ZnAg₂SiO₄ (I-42m, tetragonal) was studied in RPA@r2SCAN, where its ΔHf equals -1.6 eV/atom.
BaP (C2/m) was studied in SG4, where its ΔHf equals -1.0 eV/atom.
HgPb₆Te₇ (I4/mmm, tetragonal) was studied in hybrid DFT (HSE06), where its ΔHf equals -0.4 eV/atom.
Ga₃AgRh₂ (P4/mmm, tetragonal) was studied in DFT-PBEsol, where its ΔHf equals -0.4 eV/atom.